1. Nd2CuO4 (space group I4/mmm): LDA (VWN) magnetization M 0.80 μB per atom
2. SbAs3Te6 (space group P21/m): optPBE-vdW effective mass of electrons 0.21 m_e
3. KInSe2 (space group R-3m): PBEsol+D3(BJ) (remark: doubtful: it includes the strain energy of another functional's geometry) heat of formation -0.87 eV/atom
4. Hf2NbSnS8 (space group P2/m), uniaxially strained by +2% along [001]: MS-PBEl computed band gap Eg 0.00 eV
5. C18H10Cl2N2O4 (space group P21/c), external pressure of 6 GPa: r2SCAN+D3(BJ) a 11.81 Å, lattice constant b 3.306 Å, lattice parameter c 16.95 Å, density 2.158 g/cm³, average nearest-neighbor distance 1.199 Å, minimum distance from C to its nearest neighbors 1.073 Å
6. CuB2GeO6 (space group R-3): MACE-MPA-0 (machine-learned potential) (remark: without LO-TO splitting) highest phonon wavenumber at q = 0 (without LO–TO splitting) 1159 cm-1
7. RbInBiH (space group P3m1): rev-vdW-DF2 heat of formation -0.24 eV/atom
8. CsFeF6 (space group R-3): r²SCAN K0 17 GPa
9. Y6In3O2 (space group I4/mmm): HSE average volume per atom 24.6 Å^3/atom
10. Nb5Pb (space group Cmmm): PET-MAD-S 1.6 (machine-learned potential) average volume per atom 19.0 Å^3/atom
11. Al3PtAu2 (space group P4/mmm): LDA N(E) within ~0.2 eV of EF 0.272 states/eV per atom
12. Mn4AuC2As (space group P-6m2): r²SCAN K0 139 GPa
13. MgCd3Se3Te (space group P3m1): PET-OMAD-S+D3(BJ) (machine-learned potential) C44 10.50 GPa, isotropic Poisson ratio (VRH) 0.389, isotropic aggregate VP 3.506 km s⁻¹, transverse elastic wave velocity in the polycrystal 1.493 km s⁻¹, Debye temperature derived from elastic moduli 165.2 K
14. MgAgAs-type TiPtGe, uniaxially strained by -0.75% along [110]: PBEsol+DMFT largest long-lived d-shell local moment in the paramagnetic state 0.000 μB, max. instantaneous d moment 1.573 μB
15. SrPdP (space group P63/mmc): GGA-PBEsol N(E) within ~0.2 eV of EF 0.590 states/eV per atom, Hill-averaged shear modulus GH 36.71 GPa, VRH Young's modulus 96.01 GPa, C11 164.4 GPa, C12 95.13 GPa, C13 41.05 GPa
16. La3Li2Sn2 (space group Immm), -1.2% biaxial strain in the (001) plane: vdW-DF2 N(E) within ~0.2 eV of EF 1.022 states/eV per atom